Computed values

| Formula | Symmetry | Theory | Remark | Enthalpy of mixing ΔH_mix from the R-3 end members Al2O3 and Ga2O3 [meV per atom] |
|---|---|---|---|---|
| rhombohedral AlGaO3 | R-3, No. 148 | PBEsol | doubtful: it includes the strain energy of another functional's geometry | 15.78 |
| rhombohedral Al3GaO6 | R-3, No. 148 | PBE+D3 | doubtful: it includes the strain energy of another functional's geometry | -7.513 |